Calculated properties

When TlGeSe3 (P31) is calculated with r2SCAN meta-GGA, the formation energy from the elements is -0.3 eV/atom.
We ran r2SCAN+rVV10 on Fe2Ga2Te5 (P-1) and found that its formation energy from the elements is -0.2 eV/atom.
When Te2S4 (C2/m) is calculated with r2SCAN+rVV10, the formation energy from the elements is 0.1 eV/atom.
We ran r2SCAN meta-GGA on Ag5Ni3Cs (P3) and found that its formation energy from the elements is 0.1 eV/atom.
We ran r2SCAN meta-GGA on AlCdSrF7 (Pccn) and found that its formation energy from the elements is -3.6 eV/atom.
We ran r2SCAN meta-GGA on Bi2SrBaOSe4 (P21/m) and found that its formation energy from the elements is -1.5 eV/atom.
We ran r2SCAN meta-GGA on ZrSc3N (Cm) and found that its formation energy from the elements is -0.9 eV/atom.
We ran r2SCAN+rVV10 on GaSiSb (Pm) and found that its formation energy from the elements is -0.1 eV/atom.